Simulation summary

compound  space group  case  theory  closest Sb···Sb contact [Å]  minimum Sb–Ir nearest-neighbor distance [Å]  closest Ir···Ir contact [Å]
Ir  Fm-3m  randomly placed Sb atoms on Ir sites, 2.9 per 100 lattice sites  PBEsol  2.99  2.65  2.65